First-principles data

formula  case  functional  remark  NQCC C_Q for ¹⁷O [MHz]
melt-quenched amorphous InGaZnO₄ (quench rate 3 K/ps)  O atom (bonded to 2 In and 1 Ga; 3.22 Å from the defect) at an O vacancy (charge +2; the missing O was bonded to 2 In and 1 Ga; nearest metals In at 2.5 Å, In at 2.6 Å, Ga at 2.6 Å, Ga at 3.2 Å and Zn at 3.2 Å)  HSE06 on r2SCAN geometries  such values missed their lab check; a learned potential made the glass  5.09